First-principles data

Compound & Space group & System & Method & Remark & a$_{iso}$(⁷³Ge) [MHz] & ⁷³Ge dipolar hyperfine constant T (A∥ = a$_{iso}$ + 2T) [MHz] \\
\hline
rutile GeO2 & P42/mnm & Cd on Ge's site, charge -1, spin 1/2, about D2h symmetry, nucleus: Ge with 6 O at 1.79 to 1.93 Å, 3.48 Å from the atom with the most spin, mean of 4 alike & HSE06 & the isotropic part lacks core polarization & 0.65 & -0.04 \\
wurtzite aluminum nitride & - & Hf substituting for Al neighboring Ge substituting for Al, charge -1, spin 1/2, about Cs symmetry, nucleus: Ge with 3 N at 1.99 to 2.00 Å and 1 Hf at 2.59 Å, part of the defect, 2.59 Å from the atom with the most spin & HSE06 & the isotropic part lacks core polarization & 74.6 & -5.88 \\
zinc-blende Si$_{0.5}$Ge$_{0.5}$ & - & Tc substituting for Si, an ordered alloy, charge 0, spin 1/2, about D2d symmetry, nucleus: Ge with 3 Si at 2.40 to 2.41 Å and 1 Tc at 2.42 Å, 2.42 Å from the atom with the most spin, mean of 4 alike & DD-PBE0 on HSE06 geometries & the isotropic part lacks core polarization & 14.0 & 0.95 \\
germanium-I & - & substitutional S neighboring substitutional Ga, at the measured lattice, charge 0, spin 1/2, about C3v symmetry, nucleus: Ge with 4 Ge at 2.45 Å, 6.11 Å from the atom with the most spin, mean of 6 alike & HSE06 & the cell is far too small for this state; sensitive to the k-mesh; the isotropic part lacks core polarization & -17.8 & -0.43 \\